Calculated properties

Q: What does GFN1-xTB (tight binding) give for Bi5PSe3Te3 [P3m1, trigonal]?
A: The lowest optical phonon frequency at Γ (imaginary shown as negative) is 10.95 1/cm.

Task: estimate the DFT (LDA) result for ScInGaN3 [P3m1, trigonal].
Answer: one-third of the trace of the high-frequency dielectric tensor 9.551 and isotropically averaged refractive index n(λ → ∞) 3.091

Task: estimate the HSEsol result for Ni3O4 [I41/amd, tetragonal] (in the unit cell of Mn3O4).
Answer: total magnetic moment per atom 0.6 μ_B/atom

Q: What does TPSS give for ZrNb2N3 [Immm]?
A: The N(E) within ~0.2 eV of E_F is 0.341 states/eV per atom.

Q: What does DFT-PBE give for Ba3TaTi2O9 [P4/mmm, tetragonal] (under 3 GPa pressure)?
A: The volume per atom is 13 Å3/atom.

Q: What does PBE+D3(BJ) give for Ag2Bi3 [P-3m1, trigonal]?
A: The stiffness matrix element C33 is 75.74 GPa and the stiffness matrix element C44 is 10.42 GPa.

Task: estimate the DFT-r2SCAN result for InAlPSb [R3m] (at 3 GPa).
Answer: stiffness matrix element C33 134.4 GPa, stiffness matrix element C44 27.76 GPa, Hill-averaged Poisson ratio 0.305, polycrystalline longitudinal sound velocity 5.017 km s⁻¹, v_t (polycrystal) 2.656 km s⁻¹ and Debye temperature (elastic) 297.3 K

Task: estimate the WC result for Al2PAs [R3m, rhombohedral].
Answer: v_t (polycrystal) 3.737 km s⁻¹ and Debye temperature (elastic) 441.7 K

Q: What does DFT-PBEsol give for Ta3VO10 [Amm2, orthorhombic] (remark: doubtful: the cell's symmetry or starting geometry may have kept it from a lower structure)?
A: The lowest optical phonon frequency at Γ (imaginary shown as negative) is -107.5 1/cm, the one-third of the trace of the high-frequency dielectric tensor is 4.730 and the isotropically averaged refractive index n(λ → ∞) is 2.175.

Q: What does r²SCAN+rVV10 give for Fe2SSe [P4mm, tetragonal] (remark: doubtful)?
A: The formation energy per atom is -0.2 eV per atom.

Q: What does DFT-PBEsol give for Fe3Co2Mn [P4/mmm, tetragonal]?
A: The total magnetic moment per atom is 2.0 μ_B/atom.

Q: What does DFT-PBE give for SrFeSiO2 [P4/mmm]?
A: The total magnetic moment per atom is 0.5 μ_B/atom.